Simulation summary

| crystal | symmetry | system | theory | remark | result |
|---|---|---|---|---|---|
| amorphous InGaZnO4 quenched at 270 K/ps | - | O atom (bonded to 2 In, 1 Ga and 1 Zn; 3.19 Å from the defect) at an O vacancy holding one H (charge +1; as H on metal; the missing O was bonded to 2 In and 2 Zn; nearest metals Zn at 1.7 Å, Zn at 2.0 Å, In at 2.1 Å, In at 3.0 Å and In at 3.5 Å) | HSE06 on r2SCAN geometries | such values missed their lab check; a learned potential made the glass; the sign means little, as η is near 1 | NQCC C_Q for ¹⁷O -1.27 MHz |
| monoclinic hafnium oxide | P21/c | La incorporated on the Hf sublattice (La_Hf), charge +1, spin 1, about C1 symmetry, nucleus: O with 2 Hf at 2.04 to 2.22 Å, 1 O at 2.29 Å and 1 La at 2.34 Å, with the most spin, mean of 2 alike | DFT-HSE06 | a lower, rearranged state exists | net p-electron spin within the atom's projector augmented-wave sphere 0.430 electrons |
| hafnium nitride | Fm-3m | substitutional Mn on the Hf site at the coherent (111) twin boundary with the mirror plane on the cation layer | DFT-r2SCAN | - | Bader charge of Mn at the site nearest the fault plane 1.03 e; distance between manganese and its closest atom, for Mn on the site nearest the fault plane 2.357 Å; Bader charge of Mn far from the fault 1.24 e; dNN(Mn) far from the fault 2.282 Å; V_rel (far from the fault) -1.2 Å^3 |
| gas-phase reaction SnH3(OEt) → SnH3(OH) + C2H4 | - | - | PBE0-D3(BJ) | not checked against measurements | ΔH‡ (298 K), one step 248.1 kJ mol⁻¹; single-step entropy of the transition state relative to the reactants at 298 K and 1 bar 12 J/(mol K) |
| gas-phase bond cleavage in WO2Br2⁻ yielding WOBr2 + O⁻ | - | - | ωB97M-V//ωB97X-D3(BJ) | not checked against measurements; a ground state's spin is unsure | fragmentation energy at 0 K 7.78 eV |
| two-atom system of uncharged Li and F in free space | - | lowest electronic state found, classical scattering by the repulsive part of the potential, by centre-of-mass energy | scalar-relativistic Hartree-Fock | not checked against measurements | momentum transfer cross-section σmt at a collision energy of 100 eV 0.989 Å²; momentum transfer cross-section σmt at a collision energy of 300 eV 0.395 Å²; momentum transfer cross-section σmt at a collision energy of 1000 eV 0.135 Å²; momentum transfer cross-section σmt at a collision energy of 3000 eV 0.0403 Å² |
| CH3C(O)2CHC(CH2)O adsorbate on Ru(10-15) | - | - | rev-vdW-DF2 | this method missed its lab check | ΔEf (vs. CH4(g), H2O(g), H2(g)) 2.98 eV |
| V_O + H near the interface of a-HfO2 on a-InGaZn4O7 | - | 0.9 Å into the amorphous InGaZn4O7 from interface 2 | DFT-HSE06 | one site in one model; a nearby site is lower; a lower state of another sort isn't counted; a lower structure may be missing; the passivant doesn't stay bonded at the defect; includes a wider rearrangement of the stack; not checked against measurements | binding energy with respect to atomic H (positive = exothermic binding), q = +2 → +2 5.10 eV; Eb(H) at EF = midgap of a-InGaZn4O7 (vs. free H atom, Eb > 0 means bound) 5.10 eV |